[HSE06 hybrid DFT] Pt2GeSn (space group Pmma) (remark: doubtful: it includes the strain energy of another functional's geometry): energy relative to the Pmmn order = 51.62 meV/atom
[AM05] NiSi (space group C2) (remark: doubtful: it includes the strain energy of another functional's geometry): energy relative to the Pmmn order = 173.8 meV/atom